Relaxed structures from a DFT study of HCOOH adsorbed on Ru(0001) precovered with 2.9 PF3 per nm²

They can include metastable forms and reference structures, such as a clean host or a free molecule. Learned potentials proposed many of the starting structures, and made any amorphous part.

A slab (CF9H2O2P3Ru64), relaxed in rev-vdW-DF2 with the first 32 atoms held:
81
Lattice="10.8425 0 0 -5.4212 9.3898 0 0 0 25" pbc="T T F"
Ru 0 1.565 6
Ru 2.711 1.565 6
Ru 5.421 1.565 6
Ru 8.132 1.565 6
Ru -1.355 3.912 6
Ru 1.355 3.912 6
Ru 4.066 3.912 6
Ru 6.777 3.912 6
Ru -2.711 6.26 6
Ru 0 6.26 6
Ru 2.711 6.26 6
Ru 5.421 6.26 6
Ru -4.066 8.607 6
Ru -1.355 8.607 6
Ru 1.355 8.607 6
Ru 4.066 8.607 6
Ru 1.355 0.783 8.138
Ru 4.066 0.783 8.138
Ru 6.777 0.783 8.138
Ru 9.487 0.783 8.138
Ru 0 3.13 8.138
Ru 2.711 3.13 8.138
Ru 5.421 3.13 8.138
Ru 8.132 3.13 8.138
Ru -1.355 5.477 8.138
Ru 1.355 5.477 8.138
Ru 4.066 5.477 8.138
Ru 6.777 5.477 8.138
Ru -2.711 7.825 8.138
Ru 0 7.825 8.138
Ru 2.711 7.825 8.138
Ru 5.421 7.825 8.138
Ru 6.769 3.916 10.246
Ru 2.702 6.264 10.25
Ru -1.36 8.612 10.247
Ru -0.001 1.563 10.268
Ru 2.714 1.558 10.287
Ru 5.431 1.559 10.268
Ru 8.141 1.558 10.264
Ru -1.341 3.907 10.266
Ru 1.367 3.912 10.273
Ru 4.075 3.901 10.268
Ru -2.702 6.255 10.268
Ru 0.008 6.25 10.271
Ru 5.434 6.256 10.263
Ru -4.06 8.602 10.293
Ru 1.367 8.605 10.27
Ru 4.072 8.6 10.267
Ru 4.088 0.802 12.321
Ru 6.782 0.783 12.324
Ru 9.474 0.751 12.32
Ru 2.721 3.131 12.318
Ru 5.413 3.106 12.322
Ru 0.011 3.157 12.318
Ru -1.349 5.478 12.326
Ru 1.342 5.457 12.327
Ru 6.792 5.5 12.324
Ru -2.716 7.793 12.325
Ru 2.728 7.843 12.325
Ru 5.415 7.814 12.321
Ru 1.351 0.78 12.386
Ru 8.13 3.133 12.44
Ru 4.065 5.478 12.444
Ru -0.006 7.831 12.443
O 1.375 1.119 14.52
H -4.213 8.129 14.457
P 8.173 3.071 14.636
P 4.057 5.434 14.639
P 0.015 7.922 14.639
F 9.176 2.085 15.384
F 3.389 4.219 15.414
F 5.428 5.433 15.439
O -4.27 8.436 15.427
F -1.203 8.569 15.434
F 1.158 8.72 15.396
C 1.262 0.346 15.481
F 6.88 2.667 15.458
F -2.305 4.367 15.47
F 0.107 6.593 15.495
F 3.361 6.591 15.471
H 1.247 0.743 16.508

A slab (CF9H2O2P3Ru64), relaxed in rev-vdW-DF2 with the first 32 atoms held:
81
Lattice="10.8425 0 0 -5.4212 9.3898 0 0 0 25" pbc="T T F"
Ru 0 1.565 6
Ru 2.711 1.565 6
Ru 5.421 1.565 6
Ru 8.132 1.565 6
Ru -1.355 3.912 6
Ru 1.355 3.912 6
Ru 4.066 3.912 6
Ru 6.777 3.912 6
Ru -2.711 6.26 6
Ru 0 6.26 6
Ru 2.711 6.26 6
Ru 5.421 6.26 6
Ru -4.066 8.607 6
Ru -1.355 8.607 6
Ru 1.355 8.607 6
Ru 4.066 8.607 6
Ru 1.355 0.783 8.138
Ru 4.066 0.783 8.138
Ru 6.777 0.783 8.138
Ru 9.487 0.783 8.138
Ru 0 3.13 8.138
Ru 2.711 3.13 8.138
Ru 5.421 3.13 8.138
Ru 8.132 3.13 8.138
Ru -1.355 5.477 8.138
Ru 1.355 5.477 8.138
Ru 4.066 5.477 8.138
Ru 6.777 5.477 8.138
Ru -2.711 7.825 8.138
Ru 0 7.825 8.138
Ru 2.711 7.825 8.138
Ru 5.421 7.825 8.138
Ru 6.767 3.916 10.247
Ru -0.003 1.564 10.269
Ru 2.715 1.558 10.286
Ru 5.431 1.559 10.272
Ru 8.142 1.557 10.257
Ru -1.343 3.91 10.263
Ru 1.369 3.911 10.274
Ru 4.074 3.902 10.267
Ru -2.699 6.256 10.269
Ru 0.009 6.25 10.269
Ru 2.704 6.265 10.251
Ru 5.436 6.254 10.26
Ru -4.062 8.605 10.288
Ru -1.362 8.611 10.251
Ru 1.368 8.605 10.271
Ru 4.075 8.599 10.276
Ru 4.092 0.803 12.319
Ru 6.79 0.778 12.325
Ru 9.474 0.753 12.324
Ru 2.717 3.136 12.317
Ru 5.415 3.103 12.321
Ru 0.014 3.155 12.317
Ru -1.353 5.475 12.324
Ru 1.344 5.458 12.326
Ru 6.791 5.502 12.322
Ru -2.721 7.793 12.321
Ru 2.73 7.846 12.331
Ru 5.42 7.822 12.326
Ru 1.354 0.791 12.388
Ru 8.13 3.132 12.438
Ru 4.067 5.478 12.445
Ru -0.007 7.826 12.443
O 1.66 1.003 14.515
H 5.015 9.196 14.475
P 8.199 3.132 14.632
P 4.063 5.368 14.639
P -0.068 7.828 14.64
F -1.243 3.029 15.386
F 4.488 4.022 15.369
F -0.345 6.483 15.434
F -1.137 8.717 15.414
O 5.273 9.374 15.445
C 0.979 0.641 15.486
F 7.463 2.002 15.464
F 7.645 4.368 15.456
F 2.723 5.599 15.457
F 4.976 6.339 15.497
F 1.195 8.291 15.475
H 1.313 0.872 16.509

A slab (CF9H2O2P3Ru64), relaxed in rev-vdW-DF2 with the first 32 atoms held:
81
Lattice="10.8425 0 0 -5.4212 9.3898 0 0 0 25" pbc="T T F"
Ru 0 1.565 6
Ru 2.711 1.565 6
Ru 5.421 1.565 6
Ru 8.132 1.565 6
Ru -1.355 3.912 6
Ru 1.355 3.912 6
Ru 4.066 3.912 6
Ru 6.777 3.912 6
Ru -2.711 6.26 6
Ru 0 6.26 6
Ru 2.711 6.26 6
Ru 5.421 6.26 6
Ru -4.066 8.607 6
Ru -1.355 8.607 6
Ru 1.355 8.607 6
Ru 4.066 8.607 6
Ru 1.355 0.783 8.138
Ru 4.066 0.783 8.138
Ru 6.777 0.783 8.138
Ru 9.487 0.783 8.138
Ru 0 3.13 8.138
Ru 2.711 3.13 8.138
Ru 5.421 3.13 8.138
Ru 8.132 3.13 8.138
Ru -1.355 5.477 8.138
Ru 1.355 5.477 8.138
Ru 4.066 5.477 8.138
Ru 6.777 5.477 8.138
Ru -2.711 7.825 8.138
Ru 0 7.825 8.138
Ru 2.711 7.825 8.138
Ru 5.421 7.825 8.138
Ru 0.009 1.554 10.263
Ru 2.722 1.566 10.26
Ru 5.425 1.556 10.28
Ru 8.136 1.557 10.258
Ru -1.357 3.917 10.259
Ru 1.368 3.91 10.268
Ru 4.066 3.915 10.265
Ru 6.789 3.912 10.263
Ru 0.011 6.249 10.257
Ru -2.704 6.258 10.287
Ru 2.719 6.251 10.265
Ru 5.421 6.254 10.257
Ru -4.058 8.603 10.283
Ru -1.345 8.603 10.265
Ru 1.356 8.61 10.277
Ru 4.078 8.608 10.261
Ru 1.327 0.793 12.311
Ru 6.82 0.804 12.322
Ru 9.481 0.785 12.319
Ru 8.133 3.124 12.317
Ru 2.706 3.152 12.319
Ru -1.36 5.448 12.316
Ru 1.37 5.468 12.317
Ru 4.067 5.477 12.325
Ru 6.787 5.488 12.324
Ru 0.01 7.772 12.344
Ru 5.435 7.819 12.32
Ru 4.034 0.804 12.364
Ru -0.002 3.13 12.435
Ru 5.432 3.142 12.426
Ru -2.759 7.793 12.398
Ru 2.726 7.831 12.446
C -1.654 8.643 14.117
H -2.641 8.024 14.327
O 3.79 0.494 14.458
O -0.55 7.856 14.537
P 0 3.127 14.636
P 5.482 3.237 14.632
P 3.009 7.839 14.618
H 0.082 8.435 15.029
F 4.262 8.525 15.308
F 0.867 2.062 15.426
F -1.35 2.91 15.439
F 0.492 4.408 15.431
F 6.199 4.452 15.358
F 3.061 6.487 15.444
F 6.182 2.083 15.463
F 4.133 3.291 15.454
F 1.916 8.56 15.563
